According to LAK on r2SCAN geometries, Ge (Fd-3m) with Si on 0.463% of the Ge sites (2.0×10²⁰ cm⁻³) (periodic array of neutral dopants, at the undoped r2SCAN lattice, no spin-orbit coupling, conduction band edge taken at L) (remark: not checked against measurements) has a zone-folding-corrected conduction-band group velocity relative to the undoped band's, at the Fermi level that one electron per dopant would give of 1, a spectral weight of the unfolded conduction band at the hypothetical EF for n = N_dopant of 100 %, a site-projected CB weight on Si (at the filling level for 1 electron/dopant) of 0.4 % and a replaced-atom character of the undoped conduction band at the energy corresponding to a filling of one electron per dopant of 0.5 %. At the TASK on r2SCAN geometries level, Ge (Fd-3m) substitutionally doped with 1.4×10²¹ cm⁻³ Ga (3.12 at.%) (periodically repeated neutral dopants, lattice constants fixed at the undoped r2SCAN values, no SOC, L-point conduction band edge) (remark: not checked against measurements) shows a zone-folding-corrected Fermi velocity ratio vF(doped)/vF(undoped band) of 1.01, a spectral weight of the band crossing EF after unfolding of 92 %, a Ga character of the band at the Fermi surface of 5.2 % and a contribution of the replaced host atom to the band at the Fermi surface before doping of 3.1 %. According to HSE06 on r2SCAN geometries, GaN (P63mc) with Ge on 2.08% of the Ga sites (9.2×10²⁰ cm⁻³) (periodic array of neutral dopants, at the undoped r2SCAN lattice, no spin-orbit coupling) (remark: not checked against measurements) has a zone-folding-corrected Fermi velocity ratio vF(doped)/vF(undoped band) of 1.02, a spectral weight of the band crossing EF after unfolding of 97 %, a Ge character of the band at the Fermi surface of 2.0 % and a contribution of the replaced host atom to the band at the Fermi surface before doping of 0.7 %. At the r²SCAN level, SiGe (F-43m) with B on 1.56% of the Ge sites (3.7×10²⁰ cm⁻³) (ordered alloy, periodic array of neutral dopants, at the undoped r2SCAN lattice, no spin-orbit coupling) (remark: not checked against measurements) shows a zone-folding-corrected Fermi velocity ratio vF(doped)/vF(undoped band) of 0.99, a spectral weight of the band crossing EF after unfolding of 99 %, a B character of the band at the Fermi surface of 0.9 % and a contribution of the replaced host atom to the band at the Fermi surface before doping of 0.9 %. According to TASK on r2SCAN geometries, ZnO in the P63mc structure containing 5.9×10²⁰ selenium impurities per cubic centimeter on 1.39% of the oxygen lattice positions (neutral dopants in a periodic supercell, undoped r2SCAN lattice parameters, without SOC) (remark: not checked against measurements) has a zone-folding-corrected conduction-band group velocity relative to the undoped band's, at the Fermi level that one electron per dopant would give of 1.01, a spectral weight of the unfolded conduction band at the hypothetical EF for n = N_dopant of 98 %, a site-projected CB weight on Se (at the filling level for 1 electron/dopant) of 0.9 % and a replaced-atom character of the undoped conduction band at the energy corresponding to a filling of one electron per dopant of 0.7 %. According to TASK on r2SCAN geometries, rhombohedral InGaZnO4 (R3m) with Tl substituting for 11.1% of the Ga (1.4×10²¹ dopants per cm³) (non-SOC calculation, crystal with distinct Ga and Zn layers, ordered array of charge-neutral dopants, undoped lattice constants from r2SCAN) (remark: not checked against measurements) has a zone-folding-corrected conduction-band group velocity relative to the undoped band's, at the Fermi level that one electron per dopant would give of 0.86, a spectral weight of the unfolded conduction band at the hypothetical EF for n = N_dopant of 54 %, a site-projected CB weight on Tl (at the filling level for 1 electron/dopant) of 30 % and a replaced-atom character of the undoped conduction band at the energy corresponding to a filling of one electron per dopant of 2.1 %. According to LAK on r2SCAN geometries, 3C-SiC (F-43m) with Ga on 3.7% of the C sites (1.8×10²¹ cm⁻³) (periodic array of neutral dopants, at the undoped r2SCAN lattice, no spin-orbit coupling) (remark: not checked against measurements) has a band velocity relative to the undoped band's (corrected for the array's band folding, valence band, at the level that one hole per dopant would reach) of 0.78, an unfolded VB spectral weight retention at the one-hole-per-dopant level of 67 %, a share of the band on Ga (valence band, at the level that one hole per dopant would reach) of 2.1 % and a share of the band on the replaced atom before doping (valence band, at the level that one hole per dopant would reach) of 2.7 %. According to r²SCAN, SiGe (F-43m) with 6.25% of the Si atoms replaced by Sb (1.5×10²¹ cm⁻³) (non-SOC calculation, ordered alloy host at its undoped r2SCAN lattice constants, periodic neutral impurity array) (remark: not checked against measurements) has a zone-folding-corrected Fermi velocity ratio vF(doped)/vF(undoped band) of 1, a spectral weight of the band crossing EF after unfolding of 93 %, a Sb character of the band at the Fermi surface of 8.8 % and a contribution of the replaced host atom to the band at the Fermi surface before doping of 3.0 %. According to TASK on r2SCAN geometries, SiC (polytype 3C, space group F-43m, dopant Sb, C-site dopant occupancy 6.25%, concentration 3.0×10²¹ cm⁻³) (neutral dopants in a periodic supercell, undoped r2SCAN lattice parameters, without SOC) (remark: not checked against measurements; the mass is rough, as the band is strongly mixed) has a zone-folding-corrected Fermi velocity ratio vF(doped)/vF(undoped band) of 1.03. According to TASK on r2SCAN geometries, heavily doped Si (Fd-3m) with In substituting for 0.463% of the host atoms (2.3×10²⁰ cm⁻³) (neutral dopants in a periodic supercell, undoped r2SCAN lattice parameters, without SOC) (remark: not checked against measurements) has a zone-folding-corrected Fermi velocity ratio vF(doped)/vF(undoped band) of 0.91, a spectral weight of the band crossing EF after unfolding of 75 %, an In character of the band at the Fermi surface of 6.0 % and a contribution of the replaced host atom to the band at the Fermi surface before doping of 0.5 %. At the TASK on r2SCAN geometries level, heavily Ga-doped 4H-SiC (P6_3mc) with 2.08% substitution on the Si sublattice (1.0×10²¹ cm⁻³) (periodic supercell, dopant charge state q = 0, h site next to 4 C, undoped r2SCAN cell parameters, site point group 3m, SOC not included) (remark: not checked against measurements; another form is close in energy, and other methods may prefer it) shows a zone-folding-corrected Fermi velocity ratio vF(doped)/vF(undoped band) of 0.90, a spectral weight of the band crossing EF after unfolding of 85 %, a Ga character of the band at the Fermi surface of 3.8 % and a contribution of the replaced host atom to the band at the Fermi surface before doping of 0.5 %. According to LAK on r2SCAN geometries, GaAs (F-43m) at a substitutional Ge doping level of 6.9×10²⁰ cm⁻³ (As-site dopant fraction x = 3.12%) (neutral dopants in a periodic supercell, undoped r2SCAN lattice parameters, without SOC) (remark: not checked against measurements) has a zone-folding-corrected Fermi velocity ratio vF(doped)/vF(undoped band) of 1.01, a spectral weight of the band crossing EF after unfolding of 86 %, a Ge character of the band at the Fermi surface of 7.9 % and a contribution of the replaced host atom to the band at the Fermi surface before doping of 2.2 %. According to r²SCAN, heavily iodine-doped β-Ga2O3 (C2/m) with dopants occupying 2.78% of the oxygen sites (1.6×10²¹ atoms/cm³) (periodic array of neutral dopants, site beside 3 Ga (1 of them tetrahedral), at the undoped r2SCAN lattice, no spin-orbit coupling) (remark: not checked against measurements; forms that distort the whole host were lower) has a zone-folding-corrected Fermi velocity ratio vF(doped)/vF(undoped band) of 1.01, a spectral weight of the band crossing EF after unfolding of 88 %, an I character of the band at the Fermi surface of 1.9 % and a contribution of the replaced host atom to the band at the Fermi surface before doping of 1.5 %. At the LAK on r2SCAN geometries level, InP (F-43m) with Be on 6.25% of the In sites (1.2×10²¹ cm⁻³) (periodic array of neutral dopants, at the undoped r2SCAN+rVV10 lattice, no spin-orbit coupling) (remark: not checked against measurements) shows a zone-folding-corrected Fermi velocity ratio vF(doped)/vF(undoped band) of 0.97, a spectral weight of the band crossing EF after unfolding of 96 %, a Be character of the band at the Fermi surface of 0.9 % and a contribution of the replaced host atom to the band at the Fermi surface before doping of 1.7 %. At the HSE06 on r2SCAN geometries level, rhombohedral InGaZnO4 (R3m) with Ti substituting for 11.1% of the In (1.4×10²¹ dopants per cm³) (non-SOC calculation, crystal with distinct Ga and Zn layers, ordered array of charge-neutral dopants, undoped lattice constants from r2SCAN) (remark: not checked against measurements) shows a zone-folding-corrected conduction-band group velocity relative to the undoped band's, at the Fermi level that one electron per dopant would give of 0.97, a spectral weight of the unfolded conduction band at the hypothetical EF for n = N_dopant of 96 %, a site-projected CB weight on Ti (at the filling level for 1 electron/dopant) of 1.2 % and a replaced-atom character of the undoped conduction band at the energy corresponding to a filling of one electron per dopant of 2.9 %. At the LAK on r2SCAN geometries level, SiGe (F-43m) with Ga on 0.926% of the Si sites (2.2×10²⁰ cm⁻³) (ordered alloy, periodic array of neutral dopants, at the undoped r2SCAN lattice, no spin-orbit coupling) (remark: not checked against measurements) shows a zone-folding-corrected Fermi velocity ratio vF(doped)/vF(undoped band) of 0.98, a spectral weight of the band crossing EF after unfolding of 92 %, a Ga character of the band at the Fermi surface of 2.2 % and a contribution of the replaced host atom to the band at the Fermi surface before doping of 0.4 %. According to r²SCAN, SnO2 (P42/mnm) with Si on 6.25% of the Sn sites (1.7×10²¹ cm⁻³) (periodic array of neutral dopants, at the undoped r2SCAN lattice, no spin-orbit coupling) (remark: not checked against measurements) has a zone-folding-corrected conduction-band group velocity relative to the undoped band's, at the Fermi level that one electron per dopant would give of 0.98, a spectral weight of the unfolded conduction band at the hypothetical EF for n = N_dopant of 97 %, a site-projected CB weight on Si (at the filling level for 1 electron/dopant) of 1.2 % and a replaced-atom character of the undoped conduction band at the energy corresponding to a filling of one electron per dopant of 3.2 %. At the TASK on r2SCAN geometries level, GaAs (F-43m) at a substitutional O doping level of 3.4×10²⁰ cm⁻³ (As-site dopant fraction x = 1.56%) (neutral dopants in a periodic supercell, undoped r2SCAN lattice parameters, without SOC) (remark: not checked against measurements) shows a zone-folding-corrected conduction-band group velocity relative to the undoped band's, at the Fermi level that one electron per dopant would give of 0.72, a spectral weight of the unfolded conduction band at the hypothetical EF for n = N_dopant of 87 %, a site-projected CB weight on O (at the filling level for 1 electron/dopant) of 3.0 % and a replaced-atom character of the undoped conduction band at the energy corresponding to a filling of one electron per dopant of 0.6 %. At the TASK on r2SCAN geometries level, bismuth-doped 3C-SiC (F-43m) with [Bi_Si] = 4.5×10²⁰ cm⁻³ (0.926% of that sublattice) (neutral dopants in a periodic supercell, undoped r2SCAN lattice parameters, without SOC) (remark: not checked against measurements) shows a zone-folding-corrected Fermi velocity ratio vF(doped)/vF(undoped band) of 0.99, a spectral weight of the band crossing EF after unfolding of 99 %, a Bi character of the band at the Fermi surface of 1.8 % and a contribution of the replaced host atom to the band at the Fermi surface before doping of 0.6 %. At the LAK on r2SCAN geometries level, SiC (polytype 3C, space group F-43m, dopant B, C-site dopant occupancy 6.25%, concentration 3.0×10²¹ cm⁻³) (neutral dopants in a periodic supercell, undoped r2SCAN lattice parameters, without SOC) (remark: not checked against measurements; the mass is rough, as the band is strongly mixed) shows a zone-folding-corrected Fermi velocity ratio vF(doped)/vF(undoped band) of 1.01. According to LAK on r2SCAN geometries, GaAs (F-43m) at a substitutional Si doping level of 8.1×10²⁰ cm⁻³ (As-site dopant fraction x = 3.7%) (neutral dopants in a periodic supercell, undoped r2SCAN lattice parameters, without SOC) (remark: not checked against measurements) has a zone-folding-corrected Fermi velocity ratio vF(doped)/vF(undoped band) of 1, a spectral weight of the band crossing EF after unfolding of 91 %, a Si character of the band at the Fermi surface of 5.6 % and a contribution of the replaced host atom to the band at the Fermi surface before doping of 2.6 %. At the r²SCAN level, GaN in the P63mc structure containing 9.2×10²⁰ tellurium impurities per cubic centimeter on 2.08% of the nitrogen lattice positions (neutral dopants in a periodic supercell, undoped r2SCAN lattice parameters, without SOC) (remark: not checked against measurements) shows a zone-folding-corrected Fermi velocity ratio vF(doped)/vF(undoped band) of 0.97, a spectral weight of the band crossing EF after unfolding of 88 %, a Te character of the band at the Fermi surface of 0.6 % and a contribution of the replaced host atom to the band at the Fermi surface before doping of 1.4 %. At the r²SCAN level, heavily doped Si (Fd-3m) with Al substituting for 1.56% of the host atoms (7.7×10²⁰ cm⁻³) (neutral dopants in a periodic supercell, undoped r2SCAN lattice parameters, without SOC) (remark: not checked against measurements) shows a zone-folding-corrected Fermi velocity ratio vF(doped)/vF(undoped band) of 0.98, a spectral weight of the band crossing EF after unfolding of 87 %, an Al character of the band at the Fermi surface of 4.2 % and a contribution of the replaced host atom to the band at the Fermi surface before doping of 1.6 %. According to LAK on r2SCAN geometries, the 4H polytype of SiC (P6₃mc) in which antimony occupies 1.56% of the carbon sites (7.6×10²⁰ dopants per cm³) (periodic supercell, dopant charge state q = 0, h site next to 4 Si, undoped r2SCAN cell parameters, site point group 3m, SOC not included) (remark: not checked against measurements; another form is close in energy, and other methods may prefer it) has a zone-folding-corrected Fermi velocity ratio vF(doped)/vF(undoped band) of 0.96, a spectral weight of the band crossing EF after unfolding of 93 %, a Sb character of the band at the Fermi surface of 3.3 % and a contribution of the replaced host atom to the band at the Fermi surface before doping of 0.3 %.